Simulation summary

the GaSnSb(11-23) surface (P6₃/mmc, No. 194) was studied in r2SCAN+rVV10, where its work function φ equals 4.3 eV.